[HSE06 on r2SCAN geometries] a-In-Zn-O (cation ratio In:Zn = 1:3), O atom (bonded to 1 In and 3 Zn; 3.42 Å from the defect) at an O vacancy (charge 0; the missing O was bonded to 1 In and 3 Zn; nearest metals Zn at 1.8 Å, Zn at 1.8 Å, Zn at 1.8 Å, In at 2.2 Å and Zn at 3.1 Å) (remark: such values missed their lab check; a learned potential made the glass; includes a lasting rearrangement of the glass): nuclear quadrupole coupling constant C_Q of ¹⁷O = 3.87 MHz